Computed values

According to PBEsol, TiNb2 [I4/mmm] has a density of states within about 0.4 eV of the Fermi level of 1.561 states/eV per atom.

At the HSE06 level, the (100) surface plane of Lu2TlF7 [Cmmm] (6.9 Å film) shows a surface energy of 0.4 J/m².

According to HSE06, BaO3 [Aea2] has a lattice constant a of 6.028 Å, a lattice constant b of 7.054 Å, a lattice constant c of 6.397 Å, a density of 4.526 g/cm³, a mean distance to the nearest neighbour of 1.739 Å and a shortest distance between two atoms of 1.425 Å.

At the rVV10 level, TiMoSe4 [Cm] shows an energy of formation of -0.7 eV per atom.

At the r²SCAN+D3(BJ) level, a neutral Te interstitial in Fe3GeTe2 [P63/mmc] (36-atom cell) shows a density of states within about 0.4 eV of the Fermi level of 0.473 states/eV per atom, a spin polarisation near the Fermi level of -9.04 %, a net spin moment of the cell of 42.73 μB and a largest spin moment on one atom of 2.888 μB.

At the r2SCAN level, the (101) surface plane of ZrTiPd [P4/mmm] (12.2 Å film) shows a work function of 3.2 eV.

At the HSE06 level, the neutral At vacancy (next to 3 K and 3 Rb) in Rb2KAt3 [P-3m1] (24-atom cell, from the pure elements) (remark: doubtful: it includes the strain energy of another functional's geometry) shows a defect formation energy of 3.9 eV.

At the HSE06 level, neutral interstitial Zr in Mg2Zr2Ti [I4/mmm] (65-atom cell, from the pure elements) (remark: doubtful: it includes the strain energy of another functional's geometry) shows a defect formation energy of 3.1 eV.

At the vdW-DF-cx level, the neutral Te vacancy (site 2 of 2) in Pb7S2Se2Te3 [C2/m] (42-atom cell, from the pure elements) (remark: doubtful: it includes the strain energy of another functional's geometry) shows a defect formation energy of 2.3 eV.

At the PBEsol level, a Ru atom occupying a Co lattice site in Rh4CoAl5 [P4/mmm] (1 in 4) shows a lattice constant a of 2.952 Å, a lattice constant c of 14.75 Å, a mean distance from the doped site to its 8 nearest neighbours of 2.520 Å and a change in volume per atom of 0.651 %.

At the r2SCAN level, the (101) surface plane of scheelite CaWO4 (14.2 Å film) shows a surface energy of 0.7 J/m².

At the PET-OMat-S (machine-learned potential) level, the (100) surface of BaAg2SiS2Te2 [C2] (14.2 Å film) (remark: doubtful: the cells may differ in a second way, such as a distortion that only some of them made, so their differences needn't come from the stated change) shows a surface energy of 0.1 J/m².

At the PET-OMat-S (machine-learned potential) level, Ta2NiPd11Al2 [I4/mmm] shows a volume of 15 Å³ per atom.

At the LDA level, neutral antisite Ti on the Sr sublattice (site 1 of 2) in Sr3Ti2SnO9 [P-3m1] (30-atom cell) (remark: doubtful: the moment doesn't fit the electron count, so bands are partly filled on this k-mesh) shows a calculated widest gap near the Fermi level of 1.955 eV and a calculated gap between filled and empty levels of 0.000 eV.

At the HSE06 level, the (11-20) surface plane of ScIn3GaN5 [R3m] (6.9 Å film) shows a surface energy of 1.4 J/m².

At the optB88-vdW level, the (110) surface of MgIn2Ga [I-4m2] (6.6 Å film) (remark: doubtful) shows a work function of 3.9 eV.

At the PBEsol level, the (11-20) surface plane of MgAlB4 [P6/mmm] (9.1 Å film) shows a work function of 4.6 eV.

At the LDA level, a (11-20)-oriented film of ScInS2 (about 7 Å thick (on the ordered crystal's own axes), with Te for the outermost S) shows a calculated band gap of 0.7 eV.

According to PET-OMAD-S (machine-learned potential), AlIn8As9 [R3m] (far pair) has an interaction energy of the pair (negative for attraction) of -0.043 eV.

According to r2SCAN, the (100) surface of YZnRhGe2 [I-4m2] (6.0 Å film) has a surface energy of 1.5 J/m².

At the PET-OMat-S (machine-learned potential) level, a Sb atom occupying a Co lattice site in VCo3 [Pm-3m] (1 in 24) shows a substitution energy of 0.9 eV.

According to PBEsol, an Al atom occupying a Ni lattice site (14-fold site) in Ni2Ge [P6_3/mmc] (8.33% Al) has a density of states within about 0.4 eV of the Fermi level of 0.475 states/eV per atom.

At the r2SCAN level, the neutral O interstitial in NiCu3 [C2/m] (32-atom cell, Ni-rich) shows a defect formation energy of 0.2 eV.

Measurements on undoped Cu2CdSnS4 (I-42m) find an optical gap of 1.37 eV. According to sX-LDA, a Co atom occupying a Cu lattice site in stannite Cu2CdSnS4 [I-42m] (1 in 8) (remark: doubtful: the moment doesn't fit the electron count, so bands are partly filled on this k-mesh) has a calculated widest gap near the Fermi level of 1.135 eV, a calculated gap between filled and empty levels of 0.000 eV, a net spin moment of the cell of 2.75 μB and a largest spin moment on one atom of 2.764 μB.